First-principles data

Crystal  Symmetry  Method  Result
BaSbP  P21/m  r2SCAN+rVV10  calculated band gap 0.0 eV
Rb2VCl6  I4/mmm  PBE  atomic volume 29 Å³/atom